At the optB86b-vdW on r²SCAN geometries level, vacancy-mediated migration of chromium in nickel monoaluminide (space group #221) (on the Ni sublattice, in a pair with one Ni vacancy) (remark: not checked against measurements) shows a solute-vacancy binding energy (positive if they attract) of 0.09 eV.
According to r²SCAN, an O atom (bonded to 2 In and 1 Zn; 3.87 Å from the defect) at an O vacancy (charge +2; the missing O was bonded to 3 In and 1 Zn; nearest metals In at 2.0 Å, Zn at 2.4 Å, In at 2.5 Å, In at 2.6 Å and Zn at 3.2 Å) in amorphous oxide of In and Zn in the atomic ratio 2:1 (remark: not checked against measurements; a learned potential made the glass; without the cell's charged background, about 0.2 eV higher per unit of positive charge; with the core hole its sign may differ) has an initial-state O 1s binding-energy shift (relative to its element's mean in the defect-free film) of -0.23 eV and an initial-state O 1s binding-energy shift (relative to the same atom without the defect) of 0.00 eV.
According to PBEsol on r²SCAN geometries, interstitially incorporated Ga in amorphous Ni55W45 (largest-void insertion with ionic relaxation, mean of the per-site values) (remark: the same calculation in r2SCAN missed its lab check; a learned potential made the glass; other atoms move most in some hops; single hops understate the barrier to diffusion) has a barrier of the easiest single hop of 2.29 eV.
At the GGA-PBEsol level, the band of the O-H stretch of weakly hydrogen-bonded OH bonded to Si (the higher in wavenumber of 2 such; 2 modes per cell) at the reacting site before the step O-H* + Hf(MeCp)2Me(OMe) → O-Hf(MeCp)2Me* + MeOH on α-cristobalite SiO2(101) with 4.9 single silanols per nm² (1.6 nm² cell) (remark: not checked against measurements) shows an infrared intensity (per cell, field normal to the surface) of 4.4 km/mol.
At the r²SCAN level, selenium at a substitutional site next to fluorine in an interstitial position (Se_Si–F_i) in elemental silicon (μ_tot(q = +1) = 0 μB, μ_tot(q = 0) = 1 μB) (remark: it has rearranged away from the named sites; depends on the cell's size; such barriers missed their lab check, and real ones can be far lower) shows a Marcus capture barrier (electron capture at charge +1) of 0.02 eV.
According to PBEsol ΔSCF on r²SCAN+rVV10 geometries, a C atom (in C7H10NZr; bonded to 2 H, N and Zr) of the adsorbed product of the step O-Zr(C5H5)(NMe2)2* → O-Zr(C5H5)(NMeCH2)* + HNMe2 (earlier: ZrCp(NMe2)3 binds at O-H and loses NMe2 as HNMe2) on surface-hydroxylated m-ZrO2(-111) (4.5 OH_br/nm²) (coverage = 0.75/nm2) (remark: its lab check passed, but had no case like this; the product may have lower forms) has a core-level C 1s binding energy (from the vacuum level of the adsorbate-free surface, calibrated to one measured line) of 288.15 eV.
At the RPBE-D3//r²SCAN+rVV10 level, XeF2 on bare wurtzite-structured ZnO(10-10) (coverage 0.75 per nm², reacted: split into Xe (on Zn) and 2 × F (on Zn), 2 Xe-F bonds opened) (remark: not checked against measurements; other products may be lower) shows a reactive adsorption energy from the gas (negative if exothermic) of -2.49 eV.
According to r²SCAN+rVV10, the ligand transfer F* + Al(NMe2)3 → NMe2* + AlF(NMe2)2, which hands NMe2 to the added Al atom (originally bonded to 5 F) on α-AlF3(01-12) with one added AlF3 unit (1.92 nm² cell) (remark: not checked against measurements; the product has a lower form) has a reaction energy (from the most strongly bound state found to the separated products) of 3.11 eV.